DFT results

crystal & symmetry & system & method & remark & result \\
\hline
GdAlO3 perovskite & Pnma & - & GGA-PBEsol & - & magnetic moment per atom 1.40 Bohr magnetons per atom \\
FeNbP & Pnma & - & PET-OMat-S (machine-learned potential) & - & V/N 12.9 Å^3/atom \\
Cu3Pd3Pt & R-3 & neutral Pd_Pt, supercell size: 28 atoms & MS0 & - & density of states N(E) averaged over approximately EF ± 0.4 eV 0.888 states/eV per atom \\
SnBi4S7 & P-3m1 & As substituting for S (site 2 of 4), 1 in 21 & r2SCAN+rVV10 & - & energy of substitution 1.35 eV \\
NPuTe & P4/nmm & neutral V_Pu, supercell size: 24 atoms & HSE06+D3(BJ) & - & total magnetic moment per cell 24.5 Bohr magnetons; maximum spin magnetic moment on a single atom 3.686 Bohr magnetons \\
NiPt3RhW & Cmcm & - & GGA-PBEsol & without LO-TO splitting & top zone-centre optical mode 230 1/cm \\
ScGaMgO4 & R3m & Ag substituting for Mg, 1 in 4 & GGA-PBEsol & - & energy of substitution 6.52 eV \\
BaMg6Ag4 & P-6m2 & - & r2SCAN+D4 & - & density of states N(E) averaged over approximately EF ± 0.4 eV 0.516 states/eV per atom \\
CLaSi2V2 & P4/mmm & neutral Vac_C, supercell size: 24 atoms & optB86b-vdW & - & density of states N(E) averaged over approximately EF ± 0.4 eV 0.745 states/eV per atom \\
Ga6P4AsSb & P3m1 & neutral P vacancy (site 1 of 4), 36-atom cell, from the pure elements & MACE-MPA-0 (machine-learned potential) & - & ΔEf 2.51 eV \\
molybdenum phosphide (MoP) & P3m1 & Mg_Mo, site fraction 1/18 & r²SCAN & - & a-axis lattice constant 3.253 Å; c 3.181 Å; ⟨d⟩ from the doped site to its 6 NNs 2.535 Å; atomic volume change ΔΩ/Ω0 1.113 % \\
Cd4Mg2S4SeTe & Cm & - & SevenNet-0 (machine-learned potential) & - & bulk modulus 47 GPa \\
PdPtSe4 & P2_1/c & - & LDA+SOC & doubtful: it includes the strain energy of another functional's geometry & formation energy from the elements -0.27 eV atom⁻¹ \\
As2Mg2Sr & P-3m1 & (11-20) surface, slab thickness = 17.6 Å & MACE-MPA-0 (machine-learned potential) & - & specific surface energy 0.75 J m-2 \\
Y3Ir2NiAl3 & P31m & neutral Al interstitial, 27-atom cell & GGA-PBEsol & - & density of states N(E) averaged over approximately EF ± 0.4 eV 0.550 states/eV per atom \\
Ga3La & C2/m & - & PET-OMat-S (machine-learned potential) & - & frequency of the lowest Γ-point optical mode (negative values denote imaginary frequencies) 70.00 1/cm \\